Computed values

We ran RPBE//rev-vdW-DF2 on SiH3SiHSiH3 adsorbed on Si-terminated tetragonal WSi2(112) precovered with 9.6 Si per nm² (1.24 nm² cell) (remark: the same calculation in rev-vdW-DF2 missed its lab check on clean surfaces; the surface itself rearranges) and found that its E_form using SiH4 gas and H2 gas as references is -0.06 eV and its adsorption energy penalty vs. the clean surface (positive = weaker binding) is 0.25 eV.
We ran PBEsol on r2SCAN geometries on substitutional yttrium on the silicon site in ZrSi2 (zirconium disilicide) (Cmcm, no. 63) (lowest of the nonequivalent sites, elemental-reference or zero-vacancy-energy bounds for the rich limits, equilibrium with other compounds disregarded) (remark: not checked against measurements) and found that its defect formation energy of dissolved Y, Zr-rich chemical potentials, bulk Y reference is 0.91 eV and its defect formation energy of dissolved Y, Si-rich chemical potentials, bulk Y reference is 2.05 eV.
When SiHCl3 at Ni-terminated Ni2Si(100) (δ phase, b < a < c axis convention) precovered by 5.7 CO per nm² (1.05 nm² of surface per periodic cell) is calculated with r2SCAN+rVV10//rev-vdW-DF2 (remark: the same calculation in rev-vdW-DF2 missed its lab check on clean surfaces; the layer rearranges into a higher form than its reference, and a lower one may exist; it may split as it lands), the adsorption energy, with more negative values meaning stronger binding is -0.79 eV.
When the band of the Hf-O stretch of OH bonded to Hf (one mode per cell) at the reacting site before the step Hf-O-H* + Hf(NMe2)4 → Hf-O-Hf(NMe2)3* + HNMe2 (earlier: HfCl4 binds at O-H and loses Cl as HCl, then H2O replaces the grafted group's Cl with OH, releasing HCl (three times)) on α-cristobalite SiO2(101) with a single-silanol density of 4.9 nm⁻² (cell covering 1.6 square nanometres) is calculated with rev-vdW-DF2, the ⟨d⟩ of the stretching bonds is 1.925 Å.
When an O atom (of a hydroxyl; neighbours Ga at 1.93 Å (which has 5 O), In at 2.23 Å (6 O); H at 0.987 Å; 0.99 Å from the defect) at interstitial H (charge +1; as a hydroxyl; nearest metals Ga at 2.4 Å, In at 2.6 Å, Ga at 2.7 Å, Ga at 3.1 Å and Ga at 3.2 Å) in amorphous In-Ga-Zn oxide (In:Ga:Zn = 3:2:1) is calculated with LAK ΔSCF on r2SCAN geometries (remark: a learned potential made the glass; includes a lasting rearrangement of the glass; without the cell's charged background, about 0.2 eV higher per unit of positive charge), the O 1s core-level shift (CLS) from the mean O binding energy in the pristine film is 1.47 eV.
When a Zn atom (bonded to 4 O at 1.94 to 1.98 Å) in amorphous InZnO_x (In/Zn = 1/3) (melt-quench model no. 6, without defects) is calculated with DFT-r2SCAN (remark: such values missed their lab check; a learned potential made the glass), the C_Q(⁶⁷Zn) is 16.9 MHz and the η (EFG) is 0.70.
We ran DD-r2SCAN on a complex of a substitutional antimony dopant and a substitutional bismuth dopant in diamond cubic silicon (net spin moment: 1 μB for charge +1, 0 μB for charge 0) (remark: it has rearranged away from the named sites; the pair isn't bound at some charges; such values missed their lab check) and found that its vertical electron photoionization energy of the defect in charge state 0 is 0.68 eV and its Eem^vert (h⁺ capture, initial q = 0) is 0.47 eV.
When a near-interface dangling-bond defect on a Si atom bonded to three O atoms, in SiO2 on (001) silicon (model 3) (3.6 Å into the amorphous SiO2 from interface 2, total charge 0, reaction: Si-H + HCl → Si-Cl + H2) is calculated with DFT-HSE06 (remark: one path at one site in one model; not checked against measurements), the barrier for the forward reaction is 1.67 eV, the reverse reaction barrier is 2.06 eV and the energy of the final state relative to the initial state is -0.39 eV.
We ran DFT-r2SCAN on Zr on Ni's site in amorphous Ni50Ta50 (mean over sites) (remark: not checked against measurements; a learned potential made the glass; some hops differ from the host atom's; only 1 site gave a value; sites were chosen for an easy hop of the host's atom) and found that its attractive interaction energy with a neighbouring Ni vacancy (negative if repulsive) is 0.03 eV.
We ran r2SCAN+rVV10 on initially clean Cu(100) after adsorption of 11.8 F atoms per nm² (simulation cell with a 1.01 nm² cross-section parallel to the surface) (remark: a rebuilt layer, which a real surface needn't reach; from a provisional projection) and found that its average ICOHP per intact Cu–Cu back bond before the surface is modified, for a lifted surface Cu that goes on to bind 4 added F is -1.09 eV and its ICOHP averaged over the remaining back bonds to Cu after the modification step, for a lifted surface Cu bonded to 4 of the added F atoms is -0.11 eV.
When Nb on Ga's site in wurtzite GaN (P63mc) (charge +1, spin 1/2, about C1 symmetry, nucleus: Nb with 4 N at 1.98 to 2.05 Å, part of the defect and with the most spin) is calculated with DFT-HSE06 (remark: transition-metal guests' couplings missed their lab check; much of the isotropic part may be the PAW potential's error; the PAW potential put a test molecule's isotropic part far off; the orbital term is left out, and may be large), the smallest-magnitude principal value of the ⁹³Nb hyperfine tensor is -67.3 MHz, the ⁹³Nb HFC principal value (middle in magnitude) is -116 MHz, the largest-magnitude ⁹³Nb A-tensor eigenvalue is -367 MHz and the core-polarisation (CP) term in the isotropic HFCC of niobium-93 is -43.5 MHz.
When the reaction MoO2(acac)2(g) + 11/3 O3(g) → Mo(s) + 10 CO(g) + 7 H2O(g) (acac: acetylacetonate) is calculated with CCSD(T) with measured sublimation enthalpies, the reaction enthalpy at 298 K is -22.46 eV.
When an O atom (bonded to 3 Ga; 3.64 Å from the defect) (the lower in coupling of 2 such) at interstitial H (charge +1; as a hydroxyl; nearest metals Ga at 2.3 Å, Ga at 2.4 Å, Ga at 2.6 Å, Ga at 3.3 Å and Ga at 3.3 Å) in amorphous Ga-Zn oxide (Ga:Zn = 2:1) is calculated with LAK on r2SCAN geometries (remark: such values missed their lab check; a learned potential made the glass; the sign means little, as η is near 1), the ¹⁷O C_Q is 3.95 MHz.
When TiO2 (I41/amd) (anatase structure, in tension along [110], other stresses relaxed) is calculated with DFT-r2SCAN (remark: past the first instability in r2SCAN), the length of the most stretched Ti–O bond at 22.5% tensile strain is 2.082 Å, the length of the most stretched Ti–O bond at 25% tensile strain is 2.105 Å, the length of the most stretched Ti–O bond at 27.5% tensile strain is 2.129 Å, the length of the most stretched Ti–O bond at 30% tensile strain is 2.154 Å, the length of the most stretched Ti–O bond at 32.5% tensile strain is 2.180 Å and the length of the most stretched Ti–O bond at 35% tensile strain is 2.205 Å.
When [Ba(C2H3O2)(H2O)8]⁺(aq) (tricapped trigonal prismatic, singlet, ligand bound by 1 carboxyl O; ligand, in any protonation state: acetate) is calculated with B3LYP-D4/C-PCM with no outer waters, the harmonic frequency of the highest-energy normal mode is 3851 cm-1.
When the protonolysis reaction MoClF5(g) + HCl(g) → MoCl2F4(g) + HF(g) is calculated with ωB97M-V//ωB97X-D3(BJ), the transmission coefficient κ (Eckart tunneling, highest TS, 100 °C) is 1.2, the transmission coefficient κ (Eckart tunneling, highest TS, 200 °C) is 1.1, the transmission coefficient κ (Eckart tunneling, highest TS, 300 °C) is 1.1 and the transmission coefficient κ (Eckart tunneling, highest TS, 400 °C) is 1.1.
We ran CCSD(T)//ωB97X-D3(BJ) on electron-impact ion-pair formation from gas-phase HfF4(OH2) giving HfF3(OH2)⁺ and F⁻ (remark: not checked against measurements) and found that its 0 K thermochemical limit for the reaction is 9.84 eV.
When an O atom (bonded to 3 Al at 1.78 to 1.84 Å; 3.4 Å from the defect's centre; 4.6 Å into the amorphous Al2O3 from the other interface) at an O vacancy (charge +2; 5.2 Å into the amorphous Al2O3 from the interface) in a stack of a-ZrO2-coated a-Al2O3 is calculated with PBEsol ΔSCF on HSE06 geometries (remark: atoms' shifts narrowly missed their lab check; one small model of the interface; includes a wider rearrangement of the stack), the O 1s core-level shift relative to the same atom in the defect-free structure is 1.64 eV, the O 1s initial-state shift referenced to the same atom without the defect is 1.39 eV and the final-state (screening) contribution to the O 1s binding energy shift relative to the same atom in the defect-free structure is 0.25 eV.
When the gas-phase abstraction pathway from GaF3 + GeH3 to GaF2 + GeH3F is calculated with ωB97X-D3(BJ), the entropy change of the reaction at 298 K and 1 bar is 8.9 J/(mol K) and the ΔZPE of reaction is 6.5 kJ/mol.
When a parallel-plate capacitor of wurtzite-type Al0.67Sc0.33N(0001) with both Mo(110) plates grounded (8 cation planes thick, ordered alloy with zigzag chains of the rarer cation, bcc Mo strained to fit the film, abrupt single-domain model, with 1 N removed and 1 O added for each outermost cation at its top interface, polarized toward the top interface) is calculated with RPBE on r2SCAN+rVV10 geometries (remark: not checked against measurements; includes any change in the interface's reconstruction), the energy of replacing N at the stoichiometric interface, relative to N2 and O2 at 0 K, uncorrected is -2.75 eV per N replaced.
We ran rev-vdW-DF2 on NH2NH on the Ir(211) surface at a hexafluoroacetylacetonate precoverage of 1.6 nm⁻² (1.82 nm² cell, hfac: hexafluoroacetylacetonate) (remark: this method missed its lab check on clean surfaces) and found that its E_form using NH3 gas and H2 gas as references is -0.11 eV.
We ran r2SCAN+rVV10 on monolayer GaInSSe2 in the α-In2Se3 structure (bottom to top: Se-Ga-S-In-Se) (the polar form is the one with its fourfold metal below, uniform polarization reversal at fixed lattice, at the transition state) (remark: not checked against measurements) and found that its minimum bond length d(Ga–Se) for Ga in 6-fold coordination is 2.52 Å, its max. Ga-Se distance (Ga CN = 6) is 2.55 Å, its minimum bond length d(Ga–S) for Ga in 6-fold coordination is 2.58 Å, its max. Ga-S distance (Ga CN = 6) is 2.79 Å, its In-S distance for In with 4 neighbors is 2.39 Å and its minimum bond length d(In–Se) for In in 4-fold coordination is 2.59 Å.
We ran PBEsol on HSE06 geometries on a complex of substitutional magnesium on the indium site and substitutional germanium on the indium site in bixbyite indium oxide (charge +1, spin 1/2, on the In site with 6 O at a mean 2.18 Å and the In site with 6 O at a mean 2.19 Å, about C1 symmetry, nucleus: Mg with 6 O at 2.09 to 2.28 Å, part of the defect, 2.12 Å from the atom with the most spin) (remark: a lower, rearranged state exists; the isotropic part lacks core polarization) and found that its ²⁵Mg isotropic hyperfine coupling constant is 3.01 MHz and its b(²⁵Mg) = (A∥ − a)/2 is -0.13 MHz.
We ran r2SCAN on HSE06 geometries on a complex of substitutional nitrogen on the oxygen site and substitutional lanthanum on the zirconium site in monoclinic zirconia (P21/c, no. 14) (charge -1, spin 1/2, on the O site with 4 Zr at a mean 2.21 Å, about C1 symmetry, nucleus: Zr with 6 O at 2.05 to 2.36 Å and 1 N at 2.19 Å, 2.19 Å from the atom with the most spin) (remark: this charge is never the stable one; the isotropic part is numerically unsure by about 3 MHz; the isotropic part lacks core polarization; in a test radical the isotropic part was over 25% off the all-electron value) and found that its isotropic hyperfine parameter a for zirconium-91 is 12.2 MHz.